Calculated properties

α-cristobalite SiO2(101) surface with 4.9 single silanol groups per nm², Sc atom (bonded to 11 C, and to O of the surface) of intact adsorbed Sc(MeCp)3, coverage 0.61 × 10¹⁴ cm⁻² by r2SCAN+rVV10 (remark: partly dissociated, with a bond stretched by over 18%) => distance from Sc to its nearest bonded C neighbour 2.44 Å, maximum Sc–C bond length 2.55 Å, bond length between adsorbate Sc and surface O 2.34 Å, height above the topmost non-hydrogen atom of the adsorbate-free surface 2.2 Å